Simulation summary

| Compound | Space group | Case | Theory | Remark | Formation energy [eV/atom] | measured |
|---|---|---|---|---|---|---|
| ordered In0.5Ga1.5SbN3 | P31m | - | PET-OMat-S (machine-learned potential) | - | 0.1 | - |
| CaPbTi2O6 | P4/mmm | - | rSCAN | - | -3.0 | - |
| La2O3 | P6/mmm | P321 starting geometry | GGA-PBE | doubtful: it includes the strain energy of another functional's geometry | -3.2 | La2O3 (P-3m1): formation enthalpy -1794.1 kJ/mol, or -3.7189 eV/atom (298 K) |
| AuCrTe2 | P-3m1 | - | PET-OMat-S (machine-learned potential) | - | -0.1 | - |